ZnSc$_2$S$_4$ (Fd-3m, cubic), (100)-oriented surface by r2SCAN meta-GGA (remark: may be polar) → surface energy 0.80 J/m²